Computed values

Task: estimate the DFT-r2SCAN result for cubic LiPd$_4$In$_3$ (space group No. 229).
Answer: hyperbolic bandwidth 0.00 eV, chroma in the L*a*b* color space 21, lightness in CIE L*a*b* colour space 77, a* 16, colour coordinate b* 14 and lowest principal plasma energy 6.91 eV